Compound, Symmetry, Functional, Calculated band gap E_g [eV], experiment
ordered Cs₂Te₁.₅S₁.₅, P2₁, r2SCAN+rVV10, 1.21, -
BiInTeSe, R3m, HSE06+D3, 0.00, -
K2AgAuS2, C2/m, r2SCANh, 3.06, -
NaTaTe₂, P6₃/mmc, DFT (r2SCAN), 0.64, -
Re3Ru2OsB9, P63mc, hybrid DFT (HSE06), 0.00, -
YAH (YAlO₃), -, DD-r2SCANH with spin-orbit coupling, 6.78, -
TlCu₂SbSe₄, P3₁21, hybrid DFT (HSE06), 0.91, -
NaMgScWN4, Pc, DFT (r2SCAN), 3.02, -
NaSbSe₂, R-3m, G0W0 with spin-orbit coupling, 1.19, "NaSbSe2 (Fm-3m): band gap 1.3 eV (298 K, approximate)"
Ca3MgB8O16, P21, hybrid DFT (HSE06), 8.44, -
Ti₂SiO₅, I4₁/amd, hybrid DFT (HSE06), 2.37, -
Tl₃AsTe₃, P2₁3, hybrid DFT (HSE06), 0.89, -
ThMo2O8, P-3m1, DD-r2SCANH with spin-orbit coupling, 6.41, -
Ag₂MgF₈, P2₁/c, DFT (r2SCAN), 1.59, -
Ag₂Bi₄WO₁₀, Pc, optB86b-vdW, 1.29, -
wurtzite BeTe, P63mc, DD-RSH-CAM with spin-orbit coupling, 2.84, "BeTe (zinc blende, F-43m): band gap 2.8 eV (300 K, indirect, optical reflection)"